Computed values

## NiSrSi3 (I4mm), Al_{Si} (5-fold site), sublattice concentration 1/27
r2SCAN results
length of lattice vector a: 4.180 angstrom
cell length c: 9.798 angstrom
average distance from the dopant site to its 5 nearest neighbors: 2.631 angstrom
relative change in volume per atom: 0.560 %